Simulation summary

Within MS-PBEl, the (110) surface of NaH3ZnO3 (P42bc) (7.6 Å film) is found to have a calculated smallest direct gap of 3.680 eV. Within DFT (LDA), the In₃NAsSb (010) surface (Cm) (6.1 Å thick layer) is found to have a calculated smallest direct gap of 0.647 eV.